DFT-PBEsol gives ZrSiC2 [P3m1] (remark: doubtful) a low-frequency dielectric constant of 23.0.
r2SCAN+D4 predicts that Ca4BiTe2Br [#139] has a low-frequency dielectric constant of 13.0.
DFT-PBEsol predicts that CsClF [#139] has a low-frequency dielectric constant of 9.4.
DFT-r2SCAN predicts that LaPbO2Br [I4mm] has a low-frequency dielectric constant of 17.1.